Simulation summary

| formula | system | method | Bader charge q of the zinc atom [e] | Q_Bader(ligands, total) [e] | outward displacement of the Zn atom [angstrom] | minimum bond length of the Zn atom to the surface [angstrom] | N_b(Zn–surface), remaining |
|---|---|---|---|---|---|---|---|
| bare wurtzite ZnO(10-10) | top Zn atom (originally bonded to 3 O) carrying 1 tfac (the surface has 1 H on its O atoms; tfac = trifluoroacetylacetonate), 1.34 nm² cell | r²SCAN+rVV10 | 1.37 | -0.76 | 0.43 | 1.94 | 3 |